DFT results

The reaction GaCl3(g) → GaCl2* + Cl* (dissociative adsorption) at the two atoms of one dimer (bare Ge and bare Ge) on otherwise chlorine-covered germanium (001)-(2×1) surface (2.56 nm² surface cell) was studied in rev-vdW-DF2//r2SCAN+rVV10 (remark: not checked against measurements), where its energy of the product relative to the separated reactants equals -1.37 eV.